Ta2CrCu (P4/mmm)
functional: r2SCAN meta-GGA
density: 13.41 g/cm³
mean distance to the nearest neighbour: 2.666 Å
lattice constant a: 3.134 Å
lattice constant c: 6.017 Å
mean distance from the Cu site to its 8 nearest neighbours: 2.704 Å

ordered LuP0.25As0.25Sb0.5 (P2/m)
functional: r2SCAN meta-GGA
density: 8.741 g/cm³
mean distance to the nearest neighbour: 2.872 Å
lattice constant a: 7.114 Å
lattice constant b: 4.110 Å
lattice constant c: 7.220 Å
β of the conventional cell: 109.2 °

Rb4TlH5 (R-3m)
functional: HSE06 hybrid DFT
density: 3.560 g/cm³
mean distance to the nearest neighbour: 2.937 Å
lattice constant a: 4.211 Å
lattice constant c: 50.23 Å
mean distance from the Tl site to its 6 nearest neighbours: 2.824 Å

Ag2CdSnSe2Te2 (Ama2)
functional: r2SCAN meta-GGA
density: 5.712 g/cm³
mean distance to the nearest neighbour: 2.678 Å
lattice constant a: 8.860 Å
lattice constant b: 8.891 Å
lattice constant c: 12.69 Å

MnNi5Ga6 (Immm)
functional: DFT (PBEsol)
remark: not the ground state
density: 8.859 g/cm³
mean distance to the nearest neighbour: 2.467 Å
lattice constant a: 4.001 Å
lattice constant b: 5.933 Å
lattice constant c: 12.11 Å
mean distance from the Ni site to its 8 nearest neighbours: 2.497 Å

BaIrGa2 (P6_3/mmc)
functional: r2SCAN meta-GGA
density: 8.216 g/cm³
mean distance to the nearest neighbour: 2.772 Å
lattice constant a: 4.299 Å
lattice constant c: 11.84 Å
shortest distance from Ir to another atom: 2.549 Å

ordered Zr0.5Ti0.5NiSi (P-4m2)
functional: HSE06 hybrid DFT
density: 5.750 g/cm³
mean distance to the nearest neighbour: 2.434 Å
lattice constant a: 3.997 Å
lattice constant c: 5.652 Å
mean distance from the Ni site to its 8 nearest neighbours: 2.448 Å

HfTiNbGe (P4mm)
functional: r2SCAN meta-GGA
density: 9.200 g/cm³
mean distance to the nearest neighbour: 2.822 Å
lattice constant a: 3.427 Å
lattice constant c: 6.024 Å
mean distance from the Ge site to its 14 nearest neighbours: 3.026 Å

CuBiTe3 (Cmc2_1)
functional: DFT (PBEsol)
density: 6.953 g/cm³
mean distance to the nearest neighbour: 2.690 Å
lattice constant a: 4.385 Å
lattice constant b: 19.51 Å
lattice constant c: 7.319 Å
mean distance from the Bi site to its 6 nearest neighbours: 3.140 Å

BaOsGeO6 (P-31m)
functional: r2SCAN meta-GGA
density: 6.154 g/cm³
mean distance to the nearest neighbour: 1.988 Å
lattice constant a: 5.218 Å
lattice constant c: 11.36 Å

Mg3Hg4Se7 (R3m)
functional: r2SCAN meta-GGA
density: 6.016 g/cm³
mean distance to the nearest neighbour: 2.622 Å
lattice constant a: 4.305 Å
lattice constant c: 73.66 Å
mean distance from the Hg site to its 4 nearest neighbours: 2.664 Å

dimanganese nitride (Pbcn), magnetic moments reversed on every other (100) plane
functional: DFT (PBEsol)
density: 7.772 g/cm³
mean distance to the nearest neighbour: 1.857 Å
expt.: Mn2N (phase not stated): density = 6.51 g/cm³ (X-ray)